Calculated properties

| formula | symmetry | system | functional | remark | distance between Sc and its nearest neighbor N in the +1 charge state [Å] | Sc displacement from the ideal lattice site, charge state +1 [Å] | distance between Sc and its nearest neighbor N in the -1 charge state [Å] | Sc displacement from the ideal lattice site, charge state -1 [Å] | distance between Sc and its nearest neighbor N in the -3 charge state [Å] | Sc displacement from the ideal lattice site, charge state -3 [Å] |
|---|---|---|---|---|---|---|---|---|---|---|
| alpha-Si3N4 | P31c | Sc on Si's site, on the 6c site with 4 N neighbours at a mean 1.74 Å | DD-RSH-CAM | this charge state isn't settled | 2.00 | 1.64 | 1.98 | 0.14 | 1.98 | 0.15 |